According to hybrid DFT (HSE06), a P vacancy near the interface of Al2O3 on In-terminated InP(001) (4.9 Å into the InP from interface 2, the lower cation-terminated (001) face of InP against Al2O3, at a site bonded to 4 In) (remark: one site in one model) has a net spin moment (charge state +2) of 1 μB, a shortest distance across the vacancy, In-In (charge state +2) of 4.41 Å and a largest Hirshfeld spin of one atom, on In (charge state +2) of 0.33 μB.

According to HSE06+D3(BJ)//r²SCAN+rVV10, a 2-atom Mg cluster on bare InP(110) (lowest form found, unreacted with the surface) (remark: the same calculation in r2SCAN+rVV10 missed its lab check; the flat form isn't level) has a binding energy per atom against free atoms (positive if bound) of 1.53 eV.

According to transition-state theory on HSE06-D3(BJ)//r²SCAN+rVV10, the reaction Si-H* + Zr(NMe2)4 → Si-Zr(NMe2)3* + HNMe2 (ligand exchange on a hydrogen-ended surface) on Si(111), with one H on each top Si atom (1.15 nm² cell) (remark: not checked against measurements; a lower path may exist) has a log10 of the rate constant of crossing the barrier in s⁻¹ (from the adsorbed state, 100 °C) of 5.8, a log10 of the rate constant of crossing the barrier in s⁻¹ (from the adsorbed state, 200 °C) of 7.3, a log10 of the rate constant of crossing the barrier in s⁻¹ (from the adsorbed state, 300 °C) of 8.3 and a log10 of the rate constant of crossing the barrier in s⁻¹ (from the adsorbed state, 400 °C) of 9.0.

At the rev-vdW-DF2 level, an ordered monolayer of the carboxylic acid C12H25NO2 (R-COOH → RCOO* + H*, R = 11-aminoundecyl, H* on a surface anion) on pristine (111) face of Cu2O (3.23 molecules per nm², 1 per cell) (remark: a non-stoichiometric surface may be more stable; protons moved, so the layer isn't quite the equation's product; includes a rearrangement of the surface) shows a number of gauche bonds in the tails of 0 per cell, a mean number of bonds to the surface of 1 per molecule and a bond length from the molecule's O to the surface's Cu of 1.87 Å.

According to HISS, interstitial O near the interface of amorphous HfO2 on amorphous SiO2 (5.3 Å into the amorphous HfO2 from interface 1, bonded to 2 O at charge +2, bonded to 3 Hf at charge -2) (remark: one site in one model; shallow levels aren't counted; the defect moves or rebonds away from this site) has a stable charge with the Fermi level at the VBM of amorphous HfO2 of 2 e and a stable charge with the Fermi level at the CBM of amorphous HfO2 of -2 e.

According to r²SCAN+rVV10, the ligand transfer F* + Al(C2H5)3 → C2H5* + AlF(C2H5)2, which hands C2H5 to a top Zr atom (originally bonded to 6 F) on (-111) crystal plane of beta-phase ZrF4, as a surface (1.80 nm² cell) (remark: not checked against measurements) has an adsorption energy before reaction (negative if bound) of -1.10 eV, a reaction energy (from the separated reactants to the separated products) of 0.10 eV, a reaction energy (from the separated reactants to the adsorbed products, before desorption) of -0.92 eV and a desorption energy of the gaseous product of 1.02 eV.

According to a mean-field microkinetic model on r²SCAN+rVV10//rev-vdW-DF2 (worse than guessing on published processes), thermal ALD of W on W(110) from W((CH3)3CN)2(N(CH3)2)2, then SiH4 (doses: 10 Pa for 2 s then 100 Pa for 10 s, with 5 s purges) (remark: this model missed its lab check; the model has no sink for the precursor's carbon, so any that stays limits growth; no growth of W, with solid Si3N4 favoured; that may be false, as this functional puts deposition too far uphill) has a net W growth per cycle (300 °C) of 0.00 atoms/nm².

According to PBEsol on r²SCAN+rVV10 geometries, a free-standing (100) film of 6 cation layers cut from β (C2/m) Ga2O3 (indexed on a 12.2 × 3.0 × 5.8 Å cell, 2×1 cell, bare, doped with 2 N for O and 1 O vacancy per 35 Å² cell, dopants in the outermost cation layer) (remark: the same calculation in r2SCAN+rVV10 missed its lab check) has a segregation energy from the film's middle (negative if favorable) of 0.053 eV per N.

According to DLPNO-CCSD(T)/CBS//B3LYP-D4 plus ωB97M-V/SMD solvation, the aqueous-phase H3O⁺-promoted hydrolysis of the Si–O linkage in a Si(NH2)(OH)2-OSiH3 cluster representing silicon oxynitride (3 further explicit waters, etchant at 1 mol/L, associative path) (remark: this method missed its lab check) has a Gibbs energy of the third transition state relative to the separated reactants (H transfer, 25 °C) of 13.4 kJ/mol.

At the PBEsol ΔSCF on r²SCAN+rVV10 geometries level, a Cl atom (bonded to Ga) of intact adsorbed GaCl3 on pristine Rh(111) (coverage 1.01 per nm²) (remark: its lab check passed, but had no case like this; at best metastable, as a reacted form is lower; a charge-transfer final state, so the main line may lie higher) shows a core-level Cl 2p3/2 binding energy (from the Fermi level, calibrated to one measured line) of 197.92 eV.

According to ωB97M-V/SMD//B3LYP-D4, the first transition state in the aqueous cleavage of the Si-O bond of Si(OH)3-OSO2OH (a cluster model of SiO2 in sulfuric acid) by OH⁻ with N(CH3)4⁺ (3 further explicit waters, etchant at 1 mol/L, its parts already together, associative path; at this point: Si-O forms) has a Si-O Wiberg bond order (bond to the leaving group) of 0.58, an intrinsic atomic orbital charge on the central Si of 1.89 e, an intrinsic atomic orbital charge on the leaving O of -0.95 e and a Si-O Wiberg bond order (forming bond) of 0.21.

According to rev-vdW-DF2, the reaction 5 Ti(CH3)Cl3(g) + 11 Si2H6(g) → Ti5Si3(s) + 15 SiH3Cl(g) + 4 SiH4(g) + 5 CH4(g) (remark: this method missed its lab check, putting depositions too far uphill) has an electronic reaction energy of -4.72 eV, a reaction free energy with each gas at 1 bar (200 °C) of -7.86 eV, a reaction free energy with each gas at 1 bar (300 °C) of -8.56 eV and a reaction free energy with each gas at 1 bar (400 °C) of -9.22 eV.